Compound  Space group  Case  Functional  Remark  Result
NaScHf2O6  #25  -  LDA  doubtful: it includes the strain energy of another functional's geometry  E_form -3.36 eV per atom
ordered In0.5Al0.5As  #156  +1.2% uniaxial strain along [0001]  PBEsol  -  hole eff. mass (directional harmonic avg.) 0.114 m_0; energy difference ΔE with respect to the unstrained lattice 1.281 meV/atom; applied uniaxial stress (σ > 0 for tension) 1.354 GPa